Computed values

HSE06 predicts that the (010) surface of Bi2InS4Cl (space group C2/m) (9.7 Å film) has a γ_surf of 0.39 J/m².
PBEsol predicts that a (100)-cut slab of BaYb2NiO5 (thickness t ≈ 7 Å) (remark: doubtful: the cells may be in different spin or electronic states, so their differences needn't come from the stated change) has a WF of 3.54 eV.
LAK gives Hf2VGe2 (space group #127) (remark: doubtful: it includes the strain energy of another functional's geometry) a formation energy from the elements of -0.57 eV per atom.
LDA gives a (100)-oriented surface of RbBaBr3 (space group #59) (7.3 Å slab) (remark: doubtful: it includes the strain energy of another functional's geometry) a γ_surf of 0.29 J/m².
SCAN+rVV10 gives Lu substituting for Bi in rhombohedral Bi2Se3 (space group R-3m) (1 in 14) (remark: doubtful: it includes the strain energy of another functional's geometry) a substitution energy E_sub of -4.12 eV.
r2SCAN gives the point defect Pt(Ti) (site 2 of 3) in TiTaO4 (space group #35) (site fraction 1/6) a substitution energy E_sub of 6.67 eV.
r2SCAN+D3(BJ) predicts that Sb2Se2Te (space group #12) has a Voigt–Reuss–Hill shear modulus of 21.38 GPa, a Hill Young's modulus EH of 53.06 GPa and a Voigt-Reuss-Hill Poisson ratio ν_VRH of 0.241.
r2SCAN predicts that BaMgPdAl (space group R3m) has a density of states within about 0.2 eV of the Fermi energy of 0.711 states/eV per atom and a Fermi-surface average of vF of 4.641 10⁵ m/s.